α-aluminum(III) oxide (R-3c), copper-calcium pair (Cu(i)–Ca(Al)), charge +1, spin 1/2, about C1 symmetry, nucleus: Cu with 6 O at 1.86 to 2.03 Å and 2 Al at 2.23 to 2.27 Å, part of the defect and with the most spin by DD-PBE0 on HSE06 geometries (remark: not checked against measurements) -> CQ(⁶³Cu) -124 MHz